First-principles data

triclinic MgCd2Zn2O5 (magnesium cadmium zinc oxide) (No. 1), -3% biaxial strain in the (001) plane; SevenNet-0 (machine-learned potential); energy relative to the unstrained cell 7.264 meV/atom; mean in-plane stress, positive in tension -2.806 GPa
tetragonal NbCo4Ge3 (niobium cobalt germanide) (No. 139); GGA-PBEsol; elastic constant C13 179.4 GPa; elastic constant C33 273.4 GPa; elastic constant C44 37.62 GPa; largest spin moment on one atom 0.586 μB; Poisson's ratio (Hill average) 0.392; longitudinal speed of sound in a polycrystal 5.379 km/s